DFT results

With r2SCAN+rVV10, we obtain for Fr₄SnTe₄ (francium tin telluride) (space group No. 215) a B0 of 13 GPa. With r2SCAN+U, we obtain for Mo₂O₃ (molybdenum oxide) (space group No. 61) a B0 of 203 GPa. With DFT-r2SCAN, we obtain for Ti₂W₃C₃ (titanium tungsten carbide) (space group No. 12) a B0 of 302 GPa. With DFT-r2SCAN, we obtain for Ru₃MnCr₂Ba₃H₁₈ (space group No. 9) a B0 of 54 GPa. With r2SCAN+rVV10, we obtain for TlZr3F13 (space group P-3m1) a B0 of 51 GPa. Calculations on perovskite VSrO₃ with DFT-r2SCAN yield a B0 of 198 GPa. With r2SCAN+rVV10, we obtain for SnPbCa₂TeSe₃ (space group No. 160) a B0 of 52 GPa. With DFT-r2SCAN, we obtain for Sc₅Pt₂Bi intermetallic (space group No. 140) a B0 of 78 GPa.